Simulation summary

## Pt3Se4 (R-3m, no. 166)
r²SCAN+D4 results
elongation of the Wulff shape: 1
degree of flatness of the equilibrium particle shape: 3.51
dominant facet family's share of the equilibrium crystal shape (ECS) area: 58 %
weighted surface energy of the Wulff shape: 0.54 J/m^2
formation energy of a 5 nm nanoparticle: -0.278 eV/atom
sphericity Ψ of the equilibrium particle shape: 0.72

## (111) ZrAl2Si surface (I-4m2, no. 119)
r²SCAN results
electron work function: 4.14 eV

## (01-12) LuBiO3 surface (R3c, no. 161)
r²SCAN results
E_surf: 0.78 J/m^2

## Pd4Ge (Cmmm, no. 65)
r²SCAN results
V/N: 15.8 A^3/atom

## (011) Cs3(SeH)Se surface (P2_1/c, no. 14)
r²SCAN+rVV10 results
E_surf: 0.19 J/m^2

## (100) spinel Ag2MoO4 surface
r²SCAN results
remark: may be polar
E_surf: 0.84 J/m^2

## Hf5Ir3 (P63/mcm)
r²SCAN results
crystallographic density Dx: 16.24 g/cm3
formation energy ΔEcp relative to the most competing phases: 18 meV atom⁻¹
cohesive energy Ec: 7.50 eV/atom
density of states at the Fermi level: 0.87 per eV per atom

## CaMnFeGe2 (I-4m2, no. 119)
r²SCAN results
crystallographic density Dx: 5.47 g/cm3
formation energy ΔEcp relative to the most competing phases: 54 meV atom⁻¹
cohesive energy Ec: 3.93 eV/atom
density of states at the Fermi level: 0.24 per eV per atom

## (01-11) InGaTe surface (P3m1, no. 156)
the study of adsorption in HSE06 (starting from r²SCAN's structures) results
remark: on one of two sides that nearly tie
E_ads of CO (HSE06): -0.01 eV

## CsCd4As3 (P4/mmm, no. 123)
r²SCAN results
heat of formation: -0.37 eV/atom

## CdGaAsS (R3m, no. 160)
r²SCAN+rVV10 results
compression modulus: 68 GPa

## In5SnSb3Te (P1), start: HSE06
GW (G0W0@HSE06) results
computed band gap: 0.29 eV

## AgIn3As2Se2 (P-4m2, no. 115)
r²SCAN results
compression modulus: 53 GPa

## bixbyite In2O3 (Ia-3), interstitial Co
the study of a defect (r²SCAN, against HSE06's band edges) results
ΔEf of the defect at midgap under optimal growth conditions for its formation: 0.30 eV
midgap interstitial formation energy E_form relative to the elemental phase: 0.30 eV

## Al7RhW12O48 (P1)
r²SCAN results
V/N: 15.5 A^3/atom

## Fe3Pd (Fm-3m), interstitial P
r²SCAN results
binding energy of a single interstitial P atom: -1.78 eV
relaxation volume Ω_rel of an interstitial phosphorus atom: 18.1 Å³
total magnetic moment of the cell with one extra P atom relative to the pristine cell: -2.68 Bohr magnetons